First-principles data

According to r2SCAN+U, K2CrO4 (Fd-3m) has a total magnetic moment per atom of 0.00 μ_B/atom. At the DFT (r2SCAN) level, CaPbSr (F-43m) shows a density ρ of 4.64 g/cm^3, a formation energy with respect to competing phases of 74 meV per atom and an energy of cohesion of 2.92 eV per atom.